Task: estimate the RPBE//rev-vdW-DF2 result for C2 adsorbed on Ru(10-15) precovered with 14.8 O per nm² (1.35 nm² cell) (remark: the same calculation in rev-vdW-DF2 missed its lab check on clean surfaces; the layer rearranges into a higher form than its reference, and a lower one may exist; the search may have missed a lower arrangement of the layer).
Answer: formation energy w.r.t. CH$_{4}$(g) + H$_{2}$(g) 5.71 eV and change in adsorption energy relative to the clean surface (positive = weaker binding) 3.07 eV

Q: What does r²SCAN+rVV10//rev-vdW-DF2 give for cyclo[C(CH2)CHCHCHCHCH] adsorbed on Mo(110) precovered with 9.1 O per nm² (supercell area of 1.75 nm²) (remark: the same calculation in rev-vdW-DF2 missed its lab check on clean surfaces)?
A: The formation energy w.r.t. CH$_{4}$(g) + H$_{2}$(g) is 6.42 eV.

Q: What does r²SCAN+rVV10//rev-vdW-DF2 give for RhF adsorbed on Rh(111) precovered with 4.0 I per nm² (1.01 nm² cell) (remark: the same calculation in rev-vdW-DF2 missed its lab check on clean surfaces; the slab's lower magnetic state isn't used)?
A: The formation energy (reference species: Rh(s), HF(g), H$_{2}$(g)) is 1.14 eV and the change in adsorption energy relative to the clean surface (positive = weaker binding) is 0.12 eV.

Task: estimate the r²SCAN+rVV10//rev-vdW-DF2 result for SiI$_{2}$CH$_{3}$_ads on copper (111) (remark: the same calculation in rev-vdW-DF2 missed its lab check; some starts fell apart, so it may be short-lived).
Answer: E$_{f}$ (vs. CH$_{4}$(g), SiH$_{4}$(g), HI(g), H$_{2}$(g)) -1.87 eV

Task: estimate the DFT (r2SCAN) result for an O-O dimer formed by self-trapped holes (peroxide, defect charge +2) in a-InGaZnO$_{4}$ prepared at a cooling rate of 270 K/ps (on atoms within a few Å of an O site at the top of the valence band, originally bonded to Ga at 1.86 Å, Zn at 1.93 Å, In at 2.09 Å, Fermi level at the conduction band minimum, against the perfect film) (remark: a learned potential made the glass; not checked against measurements, and a related check on crystals missed; one site in one model; the holes would rather be in the valence band).
Answer: formation energy in charge state +2 3.17 eV

Q: What does optB88-vdW//rev-vdW-DF2 give for CH2C(CH2)NH adsorbed on Al-terminated θ-CuAl2(001) (remark: the same calculation in rev-vdW-DF2 missed its lab check; the surface itself rearranges)?
A: The reaction energy to form it from the gases CH$_{4}$, NH$_{3}$ and H$_{2}$ is 1.48 eV.

Task: estimate the RPBE//rev-vdW-DF2 result for Mo((CH3)3CN)2 adsorbed on Si-terminated hexagonal MoSi2(10-11) (remark: the same calculation in rev-vdW-DF2 missed its lab check).
Answer: ΔE$_{f}$ [Mo(s), CH$_{4}$(g), NH$_{3}$(g), H$_{2}$(g) reference] 7.87 eV

Task: estimate the r²SCAN+rVV10//rev-vdW-DF2 result for EtCp adsorbed on Ir(211) (remark: the same calculation in rev-vdW-DF2 missed its lab check).
Answer: formation energy w.r.t. CH$_{4}$(g) + H$_{2}$(g) 4.58 eV